First-principles data

compound	space group	system	functional	remark	result
Ba2ScBiO6	R-3	-1% biaxial strain in the (0001) plane	SevenNet-0 (machine-learned potential)	doubtful	min. optical phonon freq. at Γ (imag. as negative) -36.27 cm⁻¹
Be₄S₃Se	I4mm	-	rVV10	-	heat of formation -0.90 eV atom⁻¹